amorphous HfO2 with 6.7 OH per nm², Si atom (bonded to 4 Br, and to 2 O of the surface) of intact adsorbed SiBr4, coverage 0.84 per nm² / HSE06 ΔSCF on r²SCAN+rVV10 geometries (remark: not checked against measurements; one small patch, and a learned potential made the glass; at best metastable, as a reacted form is lower) / core-level Si 2p3/2 binding-energy shift (relative to Si bonded to 4 Br in gaseous SiBr4) -2.15 eV
clean Mo(110), Si atom (in C2H6NSi; bonded to N, and to 3 Mo of the surface) of reacted SiH3(NMe2) (split into C2H6NSi (on Mo) and 3 × H (on Mo)), adsorbed at an areal density of 0.89/nm² / PBEsol ΔSCF on r²SCAN+rVV10 geometries (remark: not checked against measurements; other products may be lower) / core-level Si 2p3/2 binding-energy shift (relative to Si bonded to 3 H and N in gaseous SiH3(NMe2), after adding the adsorbate-free surface's work function) -2.67 eV
unpassivated germanium (100) in the p(2×2) tilted-dimer structure, Si atom (in SiH3; bonded to 3 H, and to Ge of the surface) of reacted SiH3Cl (split into SiH3 (on Ge) and Cl (on Ge)), adsorbed at an areal density of 0.78/nm² / r²SCAN ΔSCF on r²SCAN+rVV10 geometries (remark: not checked against measurements; other products may be lower) / core-level Si 2p3/2 binding-energy shift (relative to Si bonded to 3 H and Cl in gaseous SiH3Cl) -3.16 eV / initial-state part of the Si 2p3/2 shift (relative to Si bonded to 3 H and Cl in gaseous SiH3Cl) -0.70 eV / final-state (screening) part of the Si 2p3/2 shift (relative to Si bonded to 3 H and Cl in gaseous SiH3Cl) -2.46 eV
am-SiO₂ with a surface OH concentration of 4.1 per nm², Si atom (in CH4Si; bonded to H and C, and to 2 O of the surface) of the adsorbed product of the step O-H* + O-SiH2Me* → (O)2SiHMe* + H2 (earlier: SiH3Me binds at O-H and loses H as H2), adsorbed at an areal density of 0.69/nm² / HSE06 ΔSCF on r²SCAN+rVV10 geometries (remark: not checked against measurements; one small patch, and a learned potential made the glass; the surface is metastable, as it has a lower form; the product may have lower forms) / core-level Si 2p3/2 binding-energy shift (relative to Si bonded to 3 H and C in gaseous SiH3Me) 1.30 eV
clean Cu(111), Si atom (in SiH2; bonded to 2 H, and to 3 Cu of the surface) of the adsorbed product of the step SiH2Cl* → SiH2* + Cl* (earlier: SiH2Cl2 dissociates at its bond to Cl), adsorbed at an areal density of 1.14/nm² / PBEsol ΔSCF on r²SCAN+rVV10 geometries (remark: not checked against measurements; the product may have lower forms) / core-level Si 2p3/2 binding-energy shift (relative to Si bonded to 2 H and 2 Cl in gaseous SiH2Cl2, after adding the adsorbate-free surface's work function) -4.55 eV
pristine Cu₂O(111), Si atom (in C3H7Cl2Si; bonded to C and 2 Cl, and to O of the surface) of reacted Si(nPr)Cl3 (split into C3H7Cl2Si (on Cu and O) and Cl (on Cu)), adsorbed at an areal density of 0.81/nm² / PBEsol ΔSCF on r²SCAN+rVV10 geometries (remark: not checked against measurements; another termination may be more stable; the surface is metastable, as it has a lower form; includes a rearrangement of the slab; other products may be lower; less sure, as electrons probably drifted into a level that the hole pulls down) / core-level Si 2p3/2 binding-energy shift (relative to Si bonded to C and 3 Cl in gaseous Si(nPr)Cl3) -1.09 eV
clean Rh(111), Si atom (bonded to 2 C and 2 Cl) of intact adsorbed SiMe2Cl2, adsorbed at an areal density of 1.01/nm² / r²SCAN ΔSCF on r²SCAN+rVV10 geometries (remark: not checked against measurements; at best metastable, as a reacted form is lower) / core-level Si 2p3/2 binding-energy shift (relative to Si bonded to 2 C and 2 Cl in gaseous SiMe2Cl2, after adding the adsorbate-free surface's work function) -0.65 eV / initial-state part of the Si 2p3/2 shift (relative to Si bonded to 2 C and 2 Cl in gaseous SiMe2Cl2, after adding the adsorbate-free surface's work function) 1.54 eV / final-state (screening) part of the Si 2p3/2 shift (relative to Si bonded to 2 C and 2 Cl in gaseous SiMe2Cl2, after adding the adsorbate-free surface's work function) -2.19 eV
clean h-La₂O₃(0001) surface, Si atom (bonded to 3 C and Cl) of intact adsorbed SiMe3Cl, adsorbed at an areal density of 0.83/nm² / PBEsol ΔSCF on r²SCAN+rVV10 geometries (remark: not checked against measurements; at best metastable, as a reacted form is lower; a little less sure, as it converged slowly) / core-level Si 2p3/2 binding-energy shift (relative to Si bonded to 3 C and Cl in gaseous SiMe3Cl) -0.57 eV
clean Si₀.₅Ge₀.₅(100)-p(2×2) with buckled dimers, Si atom (bonded to 3 C and N; one of 2 alike) of intact adsorbed SiMe3(NHSiMe3), adsorbed at an areal density of 0.82/nm² / r²SCAN ΔSCF on r²SCAN+rVV10 geometries (remark: not checked against measurements; one random arrangement of the alloy) / core-level Si 2p3/2 binding-energy shift (relative to Si bonded to N and 3 C in gaseous SiMe3(NHSiMe3)) 0.64 eV / initial-state part of the Si 2p3/2 shift (relative to Si bonded to N and 3 C in gaseous SiMe3(NHSiMe3)) 2.15 eV / final-state (screening) part of the Si 2p3/2 shift (relative to Si bonded to N and 3 C in gaseous SiMe3(NHSiMe3)) -1.51 eV
clean NiSi(010) (Pnma setting, b the shortest axis), Si atom (bonded to 4 O) of intact adsorbed Si(OEt)4, adsorbed at an areal density of 0.44/nm² / RPBE ΔSCF on r²SCAN+rVV10 geometries (remark: not checked against measurements; the thin slab distorts; the surface is metastable, as it has a lower form) / core-level Si 2p3/2 binding-energy shift (relative to Si bonded to 4 O in gaseous Si(OEt)4, after adding the adsorbate-free surface's work function) 0.94 eV
bare wurtzite ZnO(10-10), Si atom (in Cl3Si; bonded to 3 Cl, and to Zn of the surface) of the adsorbed product of the step Si2Cl6 → SiCl3* + SiCl3* (SiCl3 = trichlorosilyl), coverage 0.75 per nm² / PBEsol ΔSCF on r²SCAN+rVV10 geometries (remark: not checked against measurements; the product may have lower forms) / core-level Si 2p3/2 binding-energy shift (relative to Si bonded to 3 Cl and Si in gaseous Si2Cl6) -1.78 eV
β-Si₃N₄ (0001) surface without adsorbates, Si atom (in Cl2HSi; bonded to H and 2 Cl, and to N of the surface) of reacted SiHCl3 (split into Cl2HSi (on N and Si) and Cl (on Si)), adsorbed at an areal density of 0.67/nm² / PBEsol ΔSCF on r²SCAN+rVV10 geometries (remark: not checked against measurements; the surface is metastable, as it has a lower form; other products may be lower) / core-level Si 2p3/2 binding-energy shift (relative to Si bonded to H and 3 Cl in gaseous SiHCl3) -1.16 eV
bare GaN(10-10), Si atom (in C4H13N2Si; bonded to H and 2 N, and to N of the surface) of reacted SiH(NMe2)3 (split into C4H13N2Si (on Ga and N) and C2H6N (on Ga)), coverage 1.01 per nm² / PBEsol ΔSCF on r²SCAN+rVV10 geometries (remark: not checked against measurements; other products may be lower) / core-level Si 2p3/2 binding-energy shift (relative to Si bonded to H and 3 N in gaseous SiH(NMe2)3) 0.31 eV
clean Au(111), Si atom (in SiH3; bonded to 3 H, and to Au of the surface) of the adsorbed product of the step SiH4 → SiH3* + H*, adsorbed at an areal density of 0.86/nm² / PBEsol ΔSCF on r²SCAN+rVV10 geometries (remark: not checked against measurements; the real surface's full reconstruction is left out; the product may have lower forms) / core-level Si 2p3/2 binding-energy shift (relative to Si bonded to 4 H in gaseous SiH4, after adding the adsorbate-free surface's work function) -2.54 eV
clean Co(0001), Si atom (in SiH2; bonded to 2 H, and to 3 Co of the surface) of the adsorbed product of the step SiH2Cl* → SiH2* + Cl* (earlier: SiH2Cl2 dissociates at its bond to Cl), adsorbed at an areal density of 1.19/nm² / RPBE ΔSCF on r²SCAN+rVV10 geometries (remark: not checked against measurements; the product may have lower forms) / core-level Si 2p3/2 binding-energy shift (relative to Si bonded to 2 H and 2 Cl in gaseous SiH2Cl2, after adding the adsorbate-free surface's work function) -4.65 eV
clean Ta(110), Si atom (bonded to 3 C and Cl) of intact adsorbed SiMe3Cl, adsorbed at an areal density of 0.81/nm² / r²SCAN ΔSCF on r²SCAN+rVV10 geometries (remark: not checked against measurements; at best metastable, as a reacted form is lower; a charge-transfer final state, so the main line may lie higher) / core-level Si 2p3/2 binding-energy shift (relative to Si bonded to 3 C and Cl in gaseous SiMe3Cl, after adding the adsorbate-free surface's work function) -0.74 eV / final-state (screening) part of the Si 2p3/2 shift (relative to Si bonded to 3 C and Cl in gaseous SiMe3Cl, after adding the adsorbate-free surface's work function) -2.91 eV
clean Pt(111), Si atom (in C3H9Si; bonded to 3 C, and to Pt of the surface) of the adsorbed product of the step SiHMe3 → SiMe3* + H*, adsorbed at an areal density of 0.94/nm² / RPBE ΔSCF on r²SCAN+rVV10 geometries (remark: not checked against measurements; the program warned about the relaxation's electronic state; the product may have lower forms) / core-level Si 2p3/2 binding-energy shift (relative to Si bonded to H and 3 C in gaseous SiHMe3, after adding the adsorbate-free surface's work function) -1.32 eV
clean monoclinic ZrO₂(-111) slab, Si atom (bonded to 3 H and Si) of intact adsorbed Si2H6, adsorbed at an areal density of 0.75/nm² / PBEsol ΔSCF on r²SCAN+rVV10 geometries (remark: not checked against measurements; at best metastable, as a reacted form is lower) / core-level Si 2p3/2 binding-energy shift (relative to Si bonded to 3 H and Si in gaseous Si2H6) -1.90 eV